Calculated properties

crystal & space group & case & theory & result \\
\hline
PBrF2 & Pnma & - & r2SCAN+D4 & ρ_calc 2.70 g cm⁻³; energy above the lowest-energy combination of other phases 68 meV atom⁻¹ \\
Ta6Ni8Os8Si7 & Fm-3m & no spin & r2SCAN & average volume per atom 13.6 Å³/atom \\
NaCaScO3 & C2 & - & HSE06 & calculated minimum direct band gap 5.79 eV \\
AgBr2 & P-1 & - & DD-r2SCANH with spin-orbit coupling & Eg^dir − Eg (DD-r2SCANH) 0.05 eV \\
GdYZr3N5 & Cm & - & r2SCAN & ρ_calc 7.51 g cm⁻³; energy above the lowest-energy combination of other phases 18 meV atom⁻¹; atomisation energy per atom 6.83 eV atom⁻¹; Fermi-level density of states 0.25 per eV per atom \\
V5O12 & P-1 & - & r2SCAN & average volume per atom 11.5 Å³/atom \\
CsKV2Cl6 & Pmmn & - & r2SCAN+rVV10 & average volume per atom 25.2 Å³/atom \\
ScMgPtAu & F-43m & - & r2SCAN & G-modulus 38 GPa; modulus of elasticity in tension 104 GPa \\
CsPtF4 & P4/mmm & - & r2SCAN & net spin moment 0.00 Bohr magnetons per atom \\
vanadium pentoxide (V2O5) & C2/m & element: Li & r2SCAN+rVV10 & average Li binding energy at interstitial sites 3.82 eV atom⁻¹; average Li intercalation voltage 3.82 V; volume increase of the Li-filled structure relative to the unfilled host -1.3 %; lithium uptake in atoms per formula unit 0.5; energy above competing phases after full Li insertion 25 meV atom⁻¹ \\
yttrium dodecaboride (YB12) & Fm-3m & - & r2SCAN & net spin moment 0.00 Bohr magnetons per atom \\
Cr2TaNbO8 & Imm2 & - & PBEsol & average volume per atom 10.7 Å³/atom \\
NpPtGa & P2_13 & - & r2SCAN & ρ_calc 12.19 g cm⁻³; energy above the lowest-energy combination of other phases 118 meV atom⁻¹; atomisation energy per atom 5.13 eV atom⁻¹; Fermi-level density of states 0.39 per eV per atom \\
Y3PS3 & R3c & - & HSE06 & calculated minimum direct band gap 1.59 eV \\
CsLiMgTe2 & I-4m2 & - & HSEsol & calculated minimum direct band gap 3.25 eV; ρ_calc 4.26 g cm⁻³; energy above the lowest-energy combination of other phases -37 meV atom⁻¹ \\
VTcCl6 & P31m & - & r2SCAN+U & largest local moment 2.14 μB; magnetization 0.00 T; FM stabilisation energy against the most favourable competing order -121 meV per magnetic atom \\